Simulation summary

AgMnO₂ (space group C2/m), ε_biax = -2% in the (100) plane
functional: PET-OMat-S (machine-learned potential)
remark: not the ground state
elastic strain energy: 6.111 meV atom⁻¹
average of the two in-plane principal stresses (tension taken as positive): -3.635 GPa

CuHfSc₂ (space group P4/mmm)
functional: BEEF-vdW
heat of formation: -0.11 eV per atom